## OH-terminated amorphous HfO₂ (6.7 OH nm⁻²), reaction O-[C3H9Si]* + GaCl3 → O-GaCl2* + [C3H9Si]Cl at a full inhibitor layer of (dimethylamino)trimethylsilane (bound by SiMe3(NMe2) + H* → SiC3H9* + C2H7N; 2.5 per nm²), in-plane cell area 1.19 nm², pressure of the gas 10 Pa
transition-state theory on HSE06-D3(BJ)//r2SCAN+rVV10 results
remark: not checked against measurements; one patch of a glass that a learned potential made; with estimated vibrations
base-10 logarithm of the unimolecular rate constant from the adsorbed state in s⁻¹ at 250 °C: -6.9

## clean Ru(0001) surface, reaction HfCl4 → HfCl3* + Cl* at a full inhibitor layer of p-toluidine (bound by toluidine → C7H8N* + ½ H2; 1.9 per nm²), in-plane cell area 1.57 nm², pressure of the gas 10 Pa
transition-state theory on rev-vdW-DF2//r2SCAN+rVV10 results
remark: not checked against measurements; an unconfirmed saddle; the inhibitors move aside, over an unknown barrier; the top may be a constrained point on the way into the layer; with estimated vibrations
base-10 logarithm of the unimolecular rate constant from the adsorbed state in s⁻¹ at 250 °C: 11.0
lg(k_rev/s⁻¹), T = 250 °C: 8.8
log10 of the gross forward rate per site in s⁻¹ at 250 °C, not corrected for the reverse reaction: 4.1

## OH-terminated amorphous SiO₂ (4.1 OH nm⁻²), reaction Ir(MeCp)(chd) → Ir(MeCp)* + chd (Ir(MeCp)(chd) = (1,3-cyclohexadiene)(methylcyclopentadienyl)iridium), in-plane cell area 1.45 nm², pressure of the gas 10 Pa
transition-state theory on ωB97M-V//r2SCAN+rVV10 results
remark: r2SCAN+rVV10 missed its lab check on sticking probabilities; one patch of a glass that a learned potential made; the products lie above the transition state; the slab has a lower form; with estimated vibrations
base-10 logarithm of the unimolecular rate constant from the adsorbed state in s⁻¹ at 250 °C: -9.4